DFT results

crystal  symmetry  functional  formation energy [eV per atom]
Sr2MgCd3Sb2Bi2  Cm  PBEsol  -0.5
Nb2VMo  Fm-3m, No. 225  SevenNet-0 (machine-learned potential)  -0.1